Calculated properties

Q: What does MACE-MPA-0 (machine-learned potential) give for a neutral vacancy on the Ni sublattice (V_Ni) in SrMoNiP2 in I-4m2 (25-atom supercell, referenced to the pure elements)?
A: The defect formation enthalpy ΔH_f is 1.39 eV.

Q: What does HSE06 give for a neutral vacancy on the N sublattice (V_N) (next to 4 Nb and 2 Ta) in TaNb3N4 in Amm2 (24-atom supercell, referenced to the pure elements) (remark: doubtful: it includes the strain energy of another functional's geometry)?
A: The defect formation enthalpy ΔH_f is 4.96 eV.